PBE+D3 predicts that BiBrSe (Pnma, no. 62) (remark: doubtful: it relaxed to a cell whose proportions differ from the given one's by over 8%) has a heat of formation of -0.66 eV per atom.

SCAN predicts that AuCuSn2 (Pnnm, no. 58) (remark: doubtful: it includes the strain energy of another functional's geometry) has a heat of formation of -0.11 eV per atom.

MS2 gives CSi3Sn4 (P3m1, no. 156) a heat of formation of 0.70 eV per atom.

WC gives Cu2CN2 (I4/mmm) a heat of formation of 0.40 eV per atom.

LDA predicts that hexagonal FeGe (P6/mmm, no. 191) (spins ferromagnetic) has a heat of formation of -0.15 eV per atom.

LDA gives CaI2 (Pnnm) (remark: doubtful: it includes the strain energy of another functional's geometry) a heat of formation of -1.95 eV per atom. In the lab, CaI2 (P-3m1) shows a formation enthalpy of -535 kJ/mol (298 K).

LDA predicts that HfTi3C4 (C2/m) (remark: doubtful: it includes the strain energy of another functional's geometry) has a heat of formation of -0.95 eV per atom.

TPSS gives Au3Pd2Pt2Rh (P2/m, no. 10) (remark: doubtful: it includes the strain energy of another functional's geometry) a heat of formation of 0.03 eV per atom.

SCAN gives In3AlGa2Sb6 (P31m) a heat of formation of -0.14 eV per atom.

PBEsol gives FeMnPt6 (P4/mmm, no. 123) a heat of formation of -0.26 eV per atom.

PBE+D3(BJ) gives F12Li2TiW (R-3m, no. 166) a heat of formation of -2.95 eV per atom.

LDA gives NbSnTe4 (P3m1, no. 156) (remark: doubtful: it includes the strain energy of another functional's geometry) a heat of formation of -0.15 eV per atom.

rSCAN gives PbHgSeTe (Pmm2) (remark: doubtful: it includes the strain energy of another functional's geometry) a heat of formation of -0.26 eV per atom.

PBEsol predicts that F6LiNb (R-3, no. 148) has a heat of formation of -3.21 eV per atom.

r²SCAN+D3(BJ) gives B3GaN3Sb (Pmm2, no. 25) (remark: doubtful: it includes the strain energy of another functional's geometry) a heat of formation of -0.23 eV per atom.

PBE predicts that GeHfNi (P4/nmm, no. 129) has a heat of formation of -0.69 eV per atom.

PBEsol predicts that ordered Sn0.5Si0.5O2 (C2, no. 5) has a heat of formation of -2.10 eV per atom.

r2SCAN predicts that CGeSiSn (P3m1, no. 156) (remark: doubtful: it includes the strain energy of another functional's geometry) has a heat of formation of 0.54 eV per atom.

PBEsol predicts that AuNiPdZn (P4222, no. 93) has a heat of formation of -0.19 eV per atom.

PBEsol predicts that ordered In0.5Al0.5P0.5As0.5 (R3m, no. 160) has a heat of formation of -0.31 eV per atom.

PBE predicts that RhCo2Ni (Pmm2) has a heat of formation of 0.02 eV per atom.

MS2 gives PbZnSe2 (I4/mcm) (remark: doubtful: it includes the strain energy of another functional's geometry) a heat of formation of -0.45 eV per atom.

PBE gives NiAs-type NiTe (P63/mmc) (remark: doubtful) a heat of formation of -0.14 eV per atom. Experimentally, it has a formation enthalpy of -37.6 kJ/mol (NiAs type, 298 K).

PBE+D3(BJ) predicts that Mo3ReSe8 (Imm2, no. 44) has a heat of formation of -0.54 eV per atom.

PBEsol gives Ba3F2O5Y2 (I4/mmm, no. 139) a heat of formation of -3.36 eV per atom.

rev-vdW-DF2 gives ordered HfSnS3.5Te0.5 (Cm, no. 8) a heat of formation of -0.98 eV per atom.

AM05 predicts that ordered In0.25Ga0.25Al0.5N (P-4m2, no. 115) has a heat of formation of -0.87 eV per atom.

MACE-MPA-0 (machine-learned potential) predicts that C2In2Na3Zr3 (P-4m2, no. 115) has a heat of formation of 0.11 eV per atom.

PBE gives InScO3 (C2/m) (remark: doubtful: it includes the strain energy of another functional's geometry) a heat of formation of -2.45 eV per atom.

PBE predicts that C2SiW (R3m, no. 160) has a heat of formation of 0.28 eV per atom.

rev-vdW-DF2 gives AuFeOS (R3m, no. 160) a heat of formation of -0.47 eV per atom.

PBEsol gives Fe2Mn2Ni11Pd (Amm2, no. 38) a heat of formation of -0.08 eV per atom.